DFT results

Calculations on ordered Ga0.8Al0.2As (space group No. 82) (ε_biax = +1.5% in the (001) plane, all other strains zero) with HSE06@PBE yield a calculated band gap of 1.22 eV. In the lab, Ga0.8Al0.2As (alloy, F-43m) shows a band gap of 1.76 eV (film, low temperature, -400 mV bias, photocurrent onset).